Calculated properties

Calculations on a gain peak (mostly the antisymmetric C-H stretch of CH3 bonded to Si) in the infrared difference spectrum (after less before, reacting groups only, field normal to the surface, 20 cm-1 line width) of the step SiH3CH3(g) → SiH2CH3* + H* (at the two atoms of one dimer (bare Ge and bare Ge)) on otherwise H-covered Si(001)-2×1 (2.4 nm² cell) with r²SCAN+rVV10 (remark: not checked against measurements; this method's intensities are noisy on Si and Ge, and weak ones by twofold or more; the product may have lower forms) yield an integrated absorption intensity A gained per cell, as for one IR line of equal height of 1.4 km/mol.
Calculations on atomic oxygen adsorbed on the (111) surface of Rh [Fm-3m, #225] (surface: unreconstructed (557), step type: A, terrace width: 13.1 Å, step length per O: 8.0 Å, site: fcc hollow at step, coordination: 1 Rh (terrace) + 2 Rh (step foot)) with PBEsol yield a z − z(unrelaxed step edge) of -0.89 Å, an in-plane offset Δx from the unrelaxed step edge in the step-down direction of 2.40 Å and a nearest O–Rh separation of 1.97 Å.
Calculations on gaseous W(CO)2⁺ (quartet, cation of: dicarbonyltungsten) with PBE0-D3(BJ)//ωB97X-D3(BJ) (remark: a ground state's spin is unsure) yield an electronic energy of the sextet state with respect to the quartet state of 0.23 eV.
Calculations on the first intermediate in the aqueous cleavage of the Si-Ge bond of SiH(GeH3)2-GeH3 (a cluster model of SiGe) by water (3 further explicit waters, in pure water, associative path; at this point: adduct) with B3LYP-D4/C-PCM yield a Si-Ge bond distance (bond to the leaving group) of 2.640 Å, a new Si–O bond length of 1.856 Å and an angle θ between the newly formed bond and the bond to the leaving group (LG) of 176 °.